{"formula": "C22H26Cd2N8O18", "sg": "P-1", "xc": "r2SCAN+rVV10", "field gradient Vzz (Cd) [×10²¹ V/m²]": 8.00, "field gradient's asymmetry (Cd)": 0.43}
{"formula": "Ca3 Mn1 O6 Zn1", "sg": "R-3c, rhombohedral", "xc": "r2SCAN+U", "field gradient Vzz (O) [×10²¹ V/m²]": 4.79, "field gradient's asymmetry (O)": 0.84, "quadrupole coupling size (O) [MHz]": 2.97, "highest NQR line (O) [MHz]": 0.806}
{"formula": "C2 Mn2 Zr1", "sg": "P-3m1, trigonal", "xc": "DFT (r2SCAN)", "field gradient Vzz (Zr) [×10²¹ V/m²]": 1.10, "field gradient's asymmetry (Zr)": 0.00, "quadrupole coupling size (Zr) [MHz]": 4.69, "highest NQR line (Zr) [MHz]": 1.41, "field gradient Vzz (Mn) [×10²¹ V/m²]": -3.02, "field gradient's asymmetry (Mn)": 0.00}
{"formula": "Br2 Cl1 P1 Zn3", "sg": "Pm, monoclinic", "xc": "r2SCAN+rVV10", "field gradient Vzz (P) [×10²¹ V/m²]": -1.34, "field gradient's asymmetry (P)": 0.97, "field gradient Vzz (Cl) [×10²¹ V/m²]": -11.2, "field gradient's asymmetry (Cl)": 0.86, "quadrupole coupling size (Cl) [MHz]": 22.1, "highest NQR line (Cl) [MHz]": 12.3}
{"formula": "I10 La6 Ru1", "sg": "P-1, triclinic", "xc": "r2SCAN+rVV10", "field gradient Vzz (Ru) [×10²¹ V/m²]": 33.0, "field gradient's asymmetry (Ru)": 0.05, "quadrupole coupling size (Ru) [MHz]": 367, "highest NQR line (Ru) [MHz]": 110}
{"formula": "Ac1 O3 Rb3", "sg": "Imma, orthorhombic", "xc": "r2SCAN+rVV10", "field gradient Vzz (Ac) [×10²¹ V/m²]": 73.3, "field gradient's asymmetry (Ac)": 0.59}
{"formula": "Fe4 Hf3 P4", "sg": "Immm, orthorhombic", "xc": "DFT (r2SCAN)", "field gradient Vzz (Fe) [×10²¹ V/m²]": -2.24, "field gradient's asymmetry (Fe)": 0.02}
{"formula": "C1 Co1 Si2 W1 Y2", "sg": "Cm, monoclinic", "xc": "DFT (r2SCAN)", "field gradient Vzz (W) [×10²¹ V/m²]": -24.2, "field gradient's asymmetry (W)": 0.90, "field gradient Vzz (Co) [×10²¹ V/m²]": -2.51, "field gradient's asymmetry (Co)": 0.88, "quadrupole coupling size (Co) [MHz]": 25.5, "highest NQR line (Co) [MHz]": 5.00}